Sn₄Ge₃C in Cm, No. 8 by r2SCAN -> mean bond length at the Ge site for 4-fold coordination 2.520 angstrom, mean bond length at the C site for 4-fold coordination 2.252 angstrom
NaSiGe5 in Cmc21 by PBEsol -> mean bond length at the Ge site for 4-fold coordination 2.482 angstrom
Mg₂Ga₄SnGeN₈ in Amm2, No. 38 by HSE06 -> mean bond length at the Ge site for 4-fold coordination 1.887 angstrom
Fe₂SiGe₇As₃P₅ in P1, No. 1 by r2SCAN -> mean bond length at the Ge site for 4-fold coordination 2.394 angstrom
MgHgPbGeAs₄ in C2, No. 5 by r2SCAN -> mean bond length at the Ge site for 4-fold coordination 2.447 angstrom
Ag₈SiGe₃S₁₂ in P1, No. 1 by r2SCAN -> mean bond length at the Ge site for 4-fold coordination 2.231 angstrom
Zn2SiGeP3Sb in P1 by HSE06 -> mean bond length at the Ge site for 4-fold coordination 2.412 angstrom
CaAlGeO4F in C2/c by HSE06 -> mean bond length at the Ge site for 4-fold coordination 1.751 angstrom
Sn₄GeC₃ in Cm, No. 8 by r2SCAN -> mean bond length at the Ge site for 4-fold coordination 2.313 angstrom, mean bond length at the C site for 4-fold coordination 2.108 angstrom
Cu₂NiGeO₅ in C2/m, No. 12 by r2SCAN -> mean bond length at the Ge site for 4-fold coordination 1.763 angstrom